With DFT (PBE), we obtain for tetragonal RuCoAl₂ [P4/mmm, No. 123] (+2% uniaxial strain along [110], other dimensions held) a density of states within about 0.2 eV of the Fermi level of 0.577 states/eV per atom and a mean Fermi velocity of 4.150 10⁵ m/s.
With DFT (PBEsol), we obtain for RhPtCd4 [I4/mmm] (remark: doubtful: the k-mesh, or the interpolation on it, may be too coarse) a density of states within about 0.2 eV of the Fermi level of 0.350 states/eV per atom.
With DFT (PBEsol), we obtain for B2NSb [R3m] a density of states within about 0.2 eV of the Fermi level of 0.206 states/eV per atom and a mean Fermi velocity of 4.828 10⁵ m/s.
Calculations on rhombohedral InBAsSb [R3m, No. 160] with vdW-DF-C09 yield a density of states within about 0.2 eV of the Fermi level of 0.343 states/eV per atom and a mean Fermi velocity of 8.956 10⁵ m/s.